DFT results

When one Cd atom on free-standing monolayer 1H-MoSe2 with a vacancy of one Mo and all its six Se neighbours is calculated with RPBE on r2SCAN+rVV10 geometries (remark: the same calculation in r2SCAN+rVV10 missed its lab check; the empty opening is metastable), the E_ads at the most favorable site, referenced to the isolated atom, positive for binding is 2.58 eV and the ΔE_min (ref. adatom on pristine sheet) is -2.73 eV.
When a single F atom interacting with a perfect free-standing graphene monolayer is calculated with HSE06-D3(BJ) on r2SCAN+rVV10 geometries (remark: barely checked against measurements), the binding energy E_b at the lowest-energy site (with respect to the isolated atom, positive for binding) is 1.24 eV and the relative energy at the most stable site, ½ F₂ reference is -0.48 eV.
When isolated Sr atom on substrate-free 1T-HfSe₂ single layer with a cross-layer Se vacancy pair on nearest-neighbour top and bottom sites is calculated with RPBE on r2SCAN+rVV10 geometries (remark: the same calculation in r2SCAN+rVV10 missed its lab check; the empty opening is metastable), the E_ads at the most favorable site, referenced to the isolated atom, positive for binding is 2.45 eV, the relative energy of the permeation transition state (reference: isolated atom) is -0.96 eV, the ΔE_min (ref. adatom on pristine sheet) is 0.23 eV and the transition-state energy for passing through the sheet, relative to an adatom on the pristine sheet is 1.71 eV.
We ran r²SCAN on the Mn-Mn pair (Mn on Rh's site) in rhodium (Fm3̄m) (108-site supercell, 2.71 Å apart, on lattice sites 2.69 Å apart, sharing 4 host neighbours, antiparallel moments) (remark: this method missed its lab check on indium's pairs in Cu and Ag; this functional magnetizes the host in some of these cells, perhaps spuriously) and found that its pair binding energy (positive when binding is favorable) is -0.022 eV.
We ran HSE06+rVV10 on r2SCAN+rVV10 geometries on Cr single atom on free-standing 1L 1H-MoS₂ with an opposite-face S divacancy at minimum separation, at 2% biaxial tensile strain (remark: the same calculation in r2SCAN+rVV10 missed its lab check) and found that its E_ads at the most favorable site, referenced to the isolated atom, positive for binding is 2.99 eV and its ΔE_min (ref. adatom on pristine sheet) is -1.49 eV.
When an In adatom on a free-standing 1H-MoS₂ monolayer with a single top-side S vacancy, biaxially stretched by 2% is calculated with rev-vdW-DF2 on r2SCAN+rVV10 geometries (remark: the same calculation in r2SCAN+rVV10 missed its lab check), the E_ads at the most favorable site, referenced to the isolated atom, positive for binding is 2.55 eV and the ΔE_min (ref. adatom on pristine sheet) is -0.97 eV.
When isolated Sn atom on substrate-free 1T-HfSe₂ single layer with a cross-layer Se vacancy pair on nearest-neighbour top and bottom sites is calculated with r2SCAN+rVV10 (remark: this method missed its lab check; may not be converged; the empty opening is metastable), the E_ads at the most favorable site, referenced to the isolated atom, positive for binding is 3.56 eV, the relative energy of the permeation transition state (reference: isolated atom) is -3.15 eV, the formation energy at the most stable site, referenced to bulk Sn is -0.17 eV, the E_f of the penetration transition state (μ_Sn = bulk Sn) is 0.24 eV, the ΔE_min (ref. adatom on pristine sheet) is -1.62 eV and the transition-state energy for passing through the sheet, relative to an adatom on the pristine sheet is -1.21 eV.
When the Ti-O pair (Ti on Ru's site and interstitial O) in ruthenium (P6₃/mmc) (96-site supercell, 3.13 Å apart, sharing 2 host neighbours, O beside 4 Ru) is calculated with r²SCAN (remark: not checked against measurements; may not be converged with the k-mesh), the pair binding energy (positive when binding is favorable) is 0.022 eV.